Al₂Ti (Cmmm), exchange of a host Al atom with a neighboring Al vacancy, Al start site 2b, end site 2d, hop distance 2.8 Å, Δr = (0.5, 0, 0.5) in crystal coordinates, lattice constants a < b | RPBE (remark: not checked against measurements) | energy barrier 0.93 eV | energy barrier of the reverse jump 0.98 eV
substrate-free brookite-type TiO₂ film ((111) orientation, 4 cation layers), indices based on a 9.2 × 5.4 × 5.1 Å unit cell, bare surfaces | one-shot HSE06 on r2SCAN+rVV10 orbitals and geometries (remark: not checked against measurements; one-shot gaps come out too wide in this compound; the k-mesh can miss a band edge) | electron affinity (from the bulk band edge, mean of both faces) 4.02 eV
the gas-phase dissociative electron attachment e⁻ + dmp → CH2NMe2⁻ + C2H4, parent molecule: 3-dimethylaminopropyl radical | r2SCAN-D4//ωB97X-D3(BJ) (remark: not checked against measurements) | thermochemical threshold energy at 0 K 1.09 eV
CaTiO₃ (perovskite, 8 f.u. cell, 1 Mg in place of Ca), stress-free, space group Pm, pseudocubic axes a ≤ b ≤ c, single domain at 0 K and fixed strain | r2SCAN+rVV10 with PBEsol's Born charges and ε∞ (remark: this method missed its lab check; the cell is polar, so this may be a frozen ferroelectric's response; r2SCAN+rVV10 overestimates undoped CaTiO3's permittivity) | lowest principal static permittivity 75.9 | middle principal static permittivity 177 | highest principal static permittivity 209
zinc-blende GaAs (F-43m), Si on As's site next to Si on Ga's site, charge 0, C3v symmetry, local vibrational mode: the highest of 4, shared by the defect's Si and Si | r²SCAN | share of the mode's kinetic energy (on the other of the defect's two Si) 0.52 | share of the mode's kinetic energy (on one of the defect's two Si) 0.46 | angle of the motion from a ⟨111⟩ direction (for the other of the defect's two Si) 0 degrees
the gas-phase dissociation MnCpF → MnF + Cp | PBE0-D3(BJ)//ωB97X-D3(BJ) (remark: not checked against measurements) | bond dissociation energy at 0 K 3.18 eV
fifth transition state in the aqueous cleavage of the Si-O bond of Si(CH2SiH3)(OH)2-OSiH3 (a cluster model of a low-k film or a silane's monolayer) by HF with H3O⁺, 3 further explicit waters, etchant at 1 mol/L, its parts already together, associative path; at this point: Si-O breaks | ωB97M-V/SMD//B3LYP-D4 | Si-O Wiberg bond order (bond to the leaving group) 0.18 | intrinsic atomic orbital charge on the central Si 1.85 e | intrinsic atomic orbital charge on the leaving O -0.88 e
clean Ru(0001) surface versus an a-HfO₂ surface with 6.7 OH groups per nm², initial uptake of bis(ethylcyclopentadienyl)ruthenium after the inhibitor butanal (100 Pa; a layer with a one-molecule gap in each cell wherever it stays), p_precursor = 10 Pa | transition-state theory on rev-vdW-DF2//r2SCAN+rVV10 (no better than guessing on published processes) (remark: this method missed its lab check on sticking probabilities; first steps on ideal surfaces, not a film's selectivity; one patch of a glass that a learned potential made; this approach missed its lab check on selectivity; uptake on HfO2 is rough; uptake on Ru(0001) may be too high) | log10 of the uptake rate on Ru(0001) over that on HfO2 (150 °C) 16.8 | log10 of the uptake rate on Ru(0001) over that on HfO2 (250 °C) 13.8 | log10 of the uptake rate on Ru(0001) over that on HfO2 (350 °C) 11.7
gas-phase reaction CF3C(O)CCOH → OHCCCO + CF3 | a collision-limit estimate on ωB97M-V//PBE0-D3(BJ) with Lindemann falloff (remark: not checked against measurements) | log10 of an upper bound on the rate constant in s⁻¹ (300 °C, in 100 Pa of N2) -8.8
nitrogen-on-oxygen substitutional defect in amorphous indium-gallium-zinc oxide (In:Ga:Zn molar ratio of 4:1:1), charge +1, as N bonded to an O, with O bonded to In at 2.21 Å, In at 2.23 Å, In at 2.59 Å, and N bonded to In at 2.11 Å, In at 2.16 Å | r²SCAN (remark: a learned potential made the glass) | O-N bond length 1.549 Å | highest harmonic wavenumber of the defect's atoms, with the host held 728 cm-1 | Bader charge of that O -0.94 e | Bader charge of that N -0.85 e
β-Si₃N₄, C–vacancy defect pair (C_N–V_N), charge 0, on the N site with 3 Si at 1.73 Å and the N site with 3 Si at 1.73 to 1.74 Å, atom: Si with 1 C at 1.68 Å and 2 N at 1.70 Å, 1.7 Å from the defect | HSE06 ΔSCF on r2SCAN geometries (remark: such values missed their lab check; the frozen core may make Si's shifts 10 to 20% too large) | core-level Si 2p binding-energy shift (relative to the perfect crystal) -0.50 eV
gas-phase reaction AlCl2(NHiPr) → AlHCl2 + HN=CMe2 | transition-state theory on r2SCAN-D4//PBE0-D3(BJ) (remark: not checked against measurements; the saddle lies below the separated products) | log10 of the high-pressure rate constant in s⁻¹ (200 °C) 0.1 | log10 of the high-pressure rate constant in s⁻¹ (300 °C) 2.7 | log10 of the high-pressure rate constant in s⁻¹ (400 °C) 4.3
fcc Cu(110) with a thin melt-quenched Ta overlayer, overlayer of 26 atoms/nm², configurational average (n = 2), 108 Å² surface supercell | r2SCAN + Boltzmann transport (remark: this method missed its lab check; a learned potential made the layer; so thin a layer can crystallize, which makes the result depend on the cell) | diffuseness 1 - p of electron scattering (share of drift momentum lost, 0 if specular) 0.998 | added resistivity times thickness per surface of a thick film (averaged over current directions) 13.12 μΩ cm nm | added resistivity times thickness per surface of a thick film (current along [1-10]) 13.05 μΩ cm nm | added resistivity times thickness per surface of a thick film (current along [001]) 13.20 μΩ cm nm
hydroxylated monoclinic HfO₂(1̄11) surface (2.3 terminal OH/nm², 2.3 bridging OH/nm²), Hf atom (in C2H6HfO2; bonded to 2 O, and to 3 O of the surface) of the adsorbed product of the step O-H* + O-Hf(OMe)3* → (O)2Hf(OMe)2* + MeOH (earlier: Hf(OMe)4 monomer binds at O-H and loses OMe as MeOH), surface coverage 0.76 nm⁻² | r2SCAN on r2SCAN+rVV10 geometries (remark: the product may have lower forms) | Bader charge of Hf (ground state) 2.54 e | Bader charge of Hf (with the core hole, counting its charge) 2.68 e | adsorbate's gain of Bader electrons with the core hole (which overstates the charge transfer) 0.54
the gas-phase dissociative electron attachment e⁻ + ZrHF3 → ZrHF2 + F⁻ | r2SCAN-D4//ωB97X-D3(BJ) (remark: not checked against measurements) | thermochemical threshold energy at 0 K 3.55 eV
amorphous SiO₂ with 4.1×10¹⁴ OH/cm², reaction O-[C3H9Si]* + Hf(OtBu)4 → O-Hf(OtBu)3* + [C3H9Si]OtBu (Hf(OtBu)4 = tetrakis(tert-butoxo)hafnium) at a full inhibitor layer of (dimethylamino)trimethylsilane (bound by SiMe3(NMe2) + H* → SiC3H9* + C2H7N; 2.8 per nm²), 1.45 nm² periodic slab, gas held at 10 Pa | transition-state theory on HSE06-D3(BJ)//r2SCAN+rVV10 (remark: not checked against measurements; one patch of a glass that a learned potential made; the slab has a lower form; with estimated vibrations) | log10 of the rate constant of the reaction from the adsorbed state in s⁻¹ (250 °C) -20.4